First-principles data

crystal	symmetry	method	remark	result	experiment
orthorhombic AgK<sub>2</sub>Sb	Cmcm	r2SCAN+rVV10	-	dE_g/dP -0.8 meV/GPa; calculated derivative of the band gap with respect to ln V 0.02 eV; calculated volume deformation potential of the minimum direct band gap 0.39 eV; bulk modulus 21.0 GPa	-
monoclinic rhenium dioxytrifluoride (ReO<sub>2</sub>F<sub>3</sub>)	P2<sub>1</sub>/c	r2SCAN+rVV10	-	dE_g/dP -34.6 meV/GPa; calculated derivative of the band gap with respect to ln V 0.69 eV; calculated volume deformation potential of the minimum direct band gap 0.68 eV; bulk modulus 19.9 GPa	-
CoHfF6	R-3	r2SCAN+U	-	dE_g/dP 10.2 meV/GPa; calculated derivative of the band gap with respect to ln V -0.09 eV; calculated volume deformation potential of the minimum direct band gap 0.23 eV; logarithmic volume derivative of the magnetic moment 0.00; bulk modulus 8.6 GPa	-
monoclinic ScCuSeS	C2/m	r2SCAN meta-GGA	-	dE_g/dP -36.9 meV/GPa; calculated derivative of the band gap with respect to ln V 2.47 eV; calculated volume deformation potential of the minimum direct band gap 1.78 eV; bulk modulus 67.1 GPa	-
triclinic MnCo<sub>5</sub>MgO<sub>12</sub>	P1	r2SCAN+U+rVV10	-	dE_g/dP -26.1 meV/GPa; calculated derivative of the band gap with respect to ln V 1.87 eV; logarithmic volume derivative of the magnetic moment 0.53; bulk modulus 71.8 GPa	-
triclinic C<sub>8</sub>H<sub>10</sub>CoN<sub>4</sub>O<sub>6</sub>S<sub>2</sub>	P-1	r2SCAN+rVV10	-	dE_g/dP -5.9 meV/GPa; calculated derivative of the band gap with respect to ln V 0.17 eV; calculated volume deformation potential of the minimum direct band gap 0.07 eV; logarithmic volume derivative of the magnetic moment -0.02; bulk modulus 29.4 GPa	-
tetragonal LiKTe	P4/nmm	r2SCAN+rVV10	-	dE_g/dP 184 meV/GPa; calculated derivative of the band gap with respect to ln V -4.12 eV; calculated volume deformation potential of the minimum direct band gap -4.12 eV; bulk modulus 22.4 GPa	-
monoclinic Nb<sub>2</sub>CrO<sub>6</sub>	C2/c	r2SCAN+U	-	dE_g/dP 4.4 meV/GPa; calculated derivative of the band gap with respect to ln V -0.48 eV; calculated volume deformation potential of the minimum direct band gap -0.42 eV; logarithmic volume derivative of the magnetic moment 0.08; bulk modulus 108 GPa	-
trigonal ordered In<sub>0.25</sub>Ga<sub>0.75</sub>N	P3m1	r2SCAN meta-GGA	-	dE_g/dP 20.2 meV/GPa; calculated derivative of the band gap with respect to ln V -3.56 eV; calculated volume deformation potential of the minimum direct band gap -3.56 eV; bulk modulus 176 GPa	-
tetragonal gadolinium sulfofluoride (GdSF)	P4/nmm	r2SCAN meta-GGA	-	dE_g/dP -23.1 meV/GPa; calculated derivative of the band gap with respect to ln V 2.57 eV; calculated volume deformation potential of the minimum direct band gap 2.57 eV; logarithmic volume derivative of the magnetic moment 0.01; bulk modulus 111 GPa	-
CoTi(PO4)2	P-1	r2SCAN+U	-	dE_g/dP -13.8 meV/GPa; calculated derivative of the band gap with respect to ln V 0.82 eV; calculated volume deformation potential of the minimum direct band gap 0.79 eV; logarithmic volume derivative of the magnetic moment -0.01; bulk modulus 59.3 GPa	-
wesselsite (strontium copper tetrasilicate)	-	r2SCAN meta-GGA	-	dE_g/dP 9.8 meV/GPa; calculated derivative of the band gap with respect to ln V -0.94 eV; calculated volume deformation potential of the minimum direct band gap -2.61 eV; logarithmic volume derivative of the magnetic moment 0.03; bulk modulus 95.6 GPa	-
orthorhombic manganese(II) tantalate (MnTa<sub>2</sub>O<sub>6</sub>)	Pbcn	r2SCAN+U	-	dE_g/dP -42.9 meV/GPa; calculated derivative of the band gap with respect to ln V 6.52 eV; calculated volume deformation potential of the minimum direct band gap 6.69 eV; logarithmic volume derivative of the magnetic moment 0.12; bulk modulus 152 GPa	-
monoclinic (VO)<sub>2</sub>F<sub>4</sub>·3H<sub>2</sub>O	C2/c	r2SCAN+U+rVV10	-	dE_g/dP -9.5 meV/GPa; calculated derivative of the band gap with respect to ln V 0.34 eV; calculated volume deformation potential of the minimum direct band gap 0.21 eV; logarithmic volume derivative of the magnetic moment 0.12; bulk modulus 36.0 GPa	-
triclinic Ba<sub>2</sub>Cu<sub>7</sub>As<sub>6</sub>O<sub>24</sub>	P-1	r2SCAN meta-GGA	-	dE_g/dP 14.3 meV/GPa; calculated derivative of the band gap with respect to ln V -1.12 eV; calculated volume deformation potential of the minimum direct band gap -2.06 eV; logarithmic volume derivative of the magnetic moment 0.08; bulk modulus 78.2 GPa	-
AgOF2	C2	r2SCAN+rVV10	-	dE_g/dP 156 meV/GPa; calculated derivative of the band gap with respect to ln V -1.83 eV; calculated volume deformation potential of the minimum direct band gap -1.88 eV; logarithmic volume derivative of the magnetic moment 0.08; bulk modulus 11.8 GPa	-
cubic RhPTe	P2<sub>1</sub>3	r2SCAN meta-GGA	-	dE_g/dP 3.5 meV/GPa; calculated derivative of the band gap with respect to ln V -0.50 eV; calculated volume deformation potential of the minimum direct band gap -0.72 eV; bulk modulus 141 GPa	-
orthorhombic gallium orthotantalate (GaTaO<sub>4</sub>)	Pna2<sub>1</sub>	r2SCAN meta-GGA	-	dE_g/dP 13.3 meV/GPa; calculated derivative of the band gap with respect to ln V -2.85 eV; calculated volume deformation potential of the minimum direct band gap -3.02 eV; bulk modulus 214 GPa	-
rhombohedral Bi<sub>6</sub>PbTe<sub>10</sub>	R-3m	r2SCAN+rVV10	-	dE_g/dP -111 meV/GPa; calculated derivative of the band gap with respect to ln V 3.26 eV; calculated volume deformation potential of the minimum direct band gap 3.26 eV; bulk modulus 29.3 GPa	-
rhombohedral Cr<sub>6</sub>PdS<sub>8</sub>	R-3	r2SCAN meta-GGA	-	dE_g/dP -2.8 meV/GPa; calculated derivative of the band gap with respect to ln V 0.14 eV; calculated volume deformation potential of the minimum direct band gap -0.29 eV; logarithmic volume derivative of the magnetic moment 0.61; bulk modulus 49.2 GPa	-
Sr2AlRuO6	Fm-3m	r2SCAN meta-GGA	-	dE_g/dP -9.9 meV/GPa; calculated derivative of the band gap with respect to ln V 1.84 eV; calculated volume deformation potential of the minimum direct band gap 1.24 eV; logarithmic volume derivative of the magnetic moment 0.20; bulk modulus 186 GPa	-
Na5Tm4Si4O16F	I-4	r2SCAN meta-GGA	4f levels left out	dE_g/dP 59.5 meV/GPa; calculated derivative of the band gap with respect to ln V -7.44 eV; calculated volume deformation potential of the minimum direct band gap -7.65 eV; bulk modulus 125 GPa	-
tetragonal Bi<sub>3</sub>Ba<sub>5</sub>O	I4/mcm	r2SCAN+rVV10	-	dE_g/dP -7.6 meV/GPa; calculated derivative of the band gap with respect to ln V 0.22 eV; calculated volume deformation potential of the minimum direct band gap 0.22 eV; logarithmic volume derivative of the magnetic moment 0.35; bulk modulus 28.8 GPa	-
cubic Mn<sub>3</sub>MgCu<sub>2</sub>O<sub>8</sub>	P4<sub>3</sub>32	r2SCAN+U	-	dE_g/dP 11.4 meV/GPa; calculated derivative of the band gap with respect to ln V -1.92 eV; calculated volume deformation potential of the minimum direct band gap -1.93 eV; logarithmic volume derivative of the magnetic moment 0.91; bulk modulus 168 GPa	-
olivine-type InLiSiO<sub>4</sub>	-	r2SCAN meta-GGA	-	dE_g/dP 55.1 meV/GPa; calculated derivative of the band gap with respect to ln V -6.19 eV; calculated volume deformation potential of the minimum direct band gap -6.26 eV; bulk modulus 112 GPa	-
AlBiPt2Zr2	I-42d	r2SCAN meta-GGA	-	dE_g/dP 12.6 meV/GPa; calculated derivative of the band gap with respect to ln V -1.70 eV; calculated volume deformation potential of the minimum direct band gap -1.70 eV; bulk modulus 135 GPa	-
triclinic Cr<sub>3</sub>MgY<sub>4</sub>O<sub>12</sub>	P-1	r2SCAN+U	-	dE_g/dP -11.9 meV/GPa; calculated derivative of the band gap with respect to ln V 2.28 eV; calculated volume deformation potential of the minimum direct band gap 2.33 eV; logarithmic volume derivative of the magnetic moment 0.26; bulk modulus 192 GPa	-
orthorhombic magnesium monoxide (MgO)	Ibam	r2SCAN meta-GGA	-	dE_g/dP 31.8 meV/GPa; calculated derivative of the band gap with respect to ln V -3.98 eV; calculated volume deformation potential of the minimum direct band gap -3.98 eV; bulk modulus 125 GPa	MgO (periclase, Fm-3m): bulk modulus 162.2 GPa (adiabatic, ultrasonic)
RbLiZn2O3	P42/mnm	r2SCAN meta-GGA	-	dE_g/dP 41.6 meV/GPa; calculated derivative of the band gap with respect to ln V -3.42 eV; calculated volume deformation potential of the minimum direct band gap -3.42 eV; bulk modulus 82.2 GPa	-
triclinic Sr<sub>2</sub>P<sub>4</sub>O<sub>12</sub>·6H<sub>2</sub>O	P-1	r2SCAN meta-GGA	-	dE_g/dP 82.0 meV/GPa; calculated derivative of the band gap with respect to ln V -3.40 eV; calculated volume deformation potential of the minimum direct band gap -2.44 eV; bulk modulus 41.4 GPa	-
LiMoO2	R-3m	r2SCAN+U	-	dE_g/dP -30.3 meV/GPa; calculated derivative of the band gap with respect to ln V 3.04 eV; calculated volume deformation potential of the minimum direct band gap 2.70 eV; logarithmic volume derivative of the magnetic moment 0.47; bulk modulus 100 GPa	-
rhombohedral Ta<sub>3</sub>TiO<sub>6</sub>	R-3	r2SCAN+U	-	dE_g/dP 3.8 meV/GPa; calculated derivative of the band gap with respect to ln V -0.64 eV; calculated volume deformation potential of the minimum direct band gap -1.33 eV; bulk modulus 171 GPa	-